Within PET-OMat-S (machine-learned potential), neutral antisite vanadium on the Ir sublattice in V7Ir (I4/mmm, #139) (V-rich limit, 32-atom supercell) is found to have an E_f of -0.2 eV.
A neutral missing Sn atom in Zn2SnAs3 (Cc, #9) (36-site supercell, all Δμ = 0 relative to the elemental phases) was studied in SOGGA11 (remark: doubtful: it includes the strain energy of another functional's geometry), where its E_f equals 1.1 eV.
Within PBEsol, a neutral Sc vacancy (site 2 of 6) in YSc6GaN8 (Pmm2) (32-atom cell, from the pure elements) is found to have an E_f of 9.4 eV.
A neutral missing Co atom (site 1 of 2) in NbW2MoCo8 (P-4m2, #115) (24-site supercell, all Δμ = 0 relative to the elemental phases) was studied in PBEsol, where its E_f equals 1.7 eV.